Computed values

1. amorphous In-Ga-O with In:Ga = 1:5, nearest metal to an H on metal at an O vacancy holding one H (charge -1; with two electrons trapped on metals): HSE06 on r2SCAN geometries (remark: such values missed their lab check; a learned potential made the glass; some sites may ionize in a larger cell; some sites include a lasting rearrangement of the glass; most sites are probably less stable than at charge +1) mean absolute ⁷¹Ga quadrupolar coupling constant C_Q over 22 sites where that atom is Ga 21.8 MHz, lowest gallium-71 quadrupolar coupling magnitude C_Q across 22 sites where the atom is gallium 8.1 MHz, maximum absolute ⁷¹Ga quadrupolar coupling constant C_Q among 22 sites where that atom is Ga 38.9 MHz, 1σ scatter in the magnitude of C_Q(⁷¹Ga) over 22 sites occupied by Ga 8.0 MHz, mean magnitude of the ⁷¹Ga quadrupole coupling constant C_Q over the 11 sites bonded to 3 O and 1 H 22.3 MHz, mean magnitude of the ⁷¹Ga quadrupole coupling constant C_Q over the 10 sites bonded to 4 O and 1 H 20.0 MHz